DFT results

Y6Al2N in Fm-3m by DFT-LDA (remark: doubtful: it includes the strain energy of another functional's geometry) → formation energy -0.66 eV/atom
AuGaSnS4 in I-4 by vdW-DF-cx (remark: doubtful: it includes the strain energy of another functional's geometry) → formation energy -0.42 eV/atom
orthorhombic AgBiSF2 in #63 by DFT-LDA (remark: doubtful: it relaxed to a cell whose proportions differ from the given one's by over 8%) → formation energy -1.35 eV/atom
tetragonal Pb3SnSe4 in #123 by DFT-LDA (remark: doubtful: it includes the strain energy of another functional's geometry) → formation energy -0.47 eV/atom
WNi2Ag in P4/mmm by DFT-LDA → formation energy 0.07 eV/atom
tetragonal Ga2S2Te in #109 by optPBE-vdW → formation energy -0.66 eV/atom
Ge4SSe3 in R-3m by PET-OMat-S (machine-learned potential) → formation energy -0.20 eV/atom
Ba2IrAuN in P4/mmm by HSE06 hybrid DFT → formation energy -0.65 eV/atom